Q: What does HSE give for the Li_i× defect in Sr2SiS4 (Ama2, orthorhombic) (28-atom supercell, referenced to the pure elements)?
A: The E_f is 0.53 eV.